DFT results

| Compound | Theory | Remark | Result |
|---|---|---|---|
| α-SrTa2O6(001) covered by cubic HoTl(110) | r²SCAN+rVV10 with HSE06 band edges | this method failed a lab check: a barrier's change between two metals on one substrate; 4f levels left out | Ec − EF at the interface 0.211 eV; EF − Ev at the interface 4.59 eV |
| rock-salt LiF(100) on a zinc-blende BeTe(100) substrate | r²SCAN+rVV10 | - | W_sep 0.671 J/m^2; minimum distance across the interface d_min 1.57 Å; interface dipole -3.41 eV |
| I4/mcm Zr2Si(101) on Fm-3m NaF(100), fit 2 | r²SCAN+rVV10 with HSE06 band edges | this method failed a lab check: a barrier's change between two metals on one substrate | Ec − EF at the interface 1.69 eV; EF − Ev at the interface 7.15 eV |
| Fm-3m HfN(100) on Pnma ZrPtGe(001) | r²SCAN+rVV10 | - | W_sep 2.61 J/m^2; minimum distance across the interface d_min 2.14 Å; contact potential difference Φ(HfN) − Φ(ZrPtGe) -2.49 eV |